{"formula": "Mg2Cd3SSe4", "sg": "Cm", "xc": "TASK", "median photon energy hν for optical transitions [eV]": 7.492}
{"formula": "HfZrTi2S8", "sg": "P2/m", "xc": "HSE06+D3(BJ)", "median photon energy hν for optical transitions [eV]": 4.035}
{"formula": "MgYGaS4", "sg": "Imma", "case": "neutral V_S defect (next to 1 Ga, 1 Mg and 2 Y), 28-atom supercell", "xc": "DFT-r2SCAN", "median photon energy hν for optical transitions [eV]": 5.794}
{"formula": "BaLuCuS3", "sg": "Cmcm", "xc": "DFT-HSE06", "median photon energy hν for optical transitions [eV]": 6.623}
{"formula": "Y4N2STeSe", "sg": "Cm", "xc": "DFT-HSE06", "median photon energy hν for optical transitions [eV]": 6.041}
{"formula": "Rb10CuAuO4Te2", "sg": "I4/mmm", "xc": "GW (G0W0@r2SCAN)", "median photon energy hν for optical transitions [eV]": 7.017}
{"formula": "La2Bi2O4IBr3", "sg": "I4mm", "xc": "HSE06+D3", "median photon energy hν for optical transitions [eV]": 7.587, "ΔH_mix relative to LaBiO2I2 (P4mm) and LaBiO2Br2 (P4mm) [meV per atom]": 12.15}
{"formula": "Al4C3", "sg": "C2/m", "xc": "r2SCAN0", "median photon energy hν for optical transitions [eV]": 7.907}
{"formula": "monoclinic Ga2S3", "xc": "DFT-r2SCAN", "median photon energy hν for optical transitions [eV]": 6.497}
{"formula": "Ta2NbVO10", "sg": "P-4m2", "xc": "RS-DDH", "median photon energy hν for optical transitions [eV]": 7.947}
{"formula": "WSSe", "sg": "Pnnm", "xc": "B3PW91", "median photon energy hν for optical transitions [eV]": 5.665}
{"formula": "Si3GeO8", "sg": "P-4", "xc": "DFT-PBEsol", "median photon energy hν for optical transitions [eV]": 11.99, "ΔH_mix relative to SiO2 (I-42d) and GeO2 (I-42d) [meV per atom]": 10.55}
{"formula": "Zn8SeTe7", "sg": "Pmm2", "xc": "mBJ", "median photon energy hν for optical transitions [eV]": 5.252}
{"formula": "Na6AsPS8", "sg": "Pm", "xc": "DFT (LDA)", "median photon energy hν for optical transitions [eV]": 6.399}
{"formula": "CuCd2InS4", "sg": "Fmm2", "xc": "DFT-PBEsol", "median photon energy hν for optical transitions [eV]": 4.232}
{"formula": "CuNO3", "sg": "R-3c", "xc": "MS1", "median photon energy hν for optical transitions [eV]": 1.309}
{"formula": "Ba3As2S8", "sg": "P-3m1", "xc": "SG4", "median photon energy hν for optical transitions [eV]": 5.750}
{"formula": "Zn2AlInN2O2", "sg": "Pc", "xc": "DFT-HSE06", "median photon energy hν for optical transitions [eV]": 8.804}
{"formula": "IrAsSe", "sg": "P213", "xc": "SCAN0", "median photon energy hν for optical transitions [eV]": 5.707}
{"formula": "Cd2Ta2O7", "sg": "C2/m", "xc": "DFT-r2SCAN", "median photon energy hν for optical transitions [eV]": 8.489}
{"formula": "In3GaAl2P6", "sg": "C222", "xc": "DFT-HSE06", "median photon energy hν for optical transitions [eV]": 5.336}
{"formula": "BaTiAs2O8", "sg": "P-3", "xc": "DFT-PBEsol", "median photon energy hν for optical transitions [eV]": 7.372}
{"formula": "Sn2Pb3STe4", "sg": "Imm2", "xc": "DFT-PBEsol", "median photon energy hν for optical transitions [eV]": 1.685}
{"formula": "AuCuS4", "sg": "P2/c", "xc": "DFT-HSE06", "median photon energy hν for optical transitions [eV]": 3.093}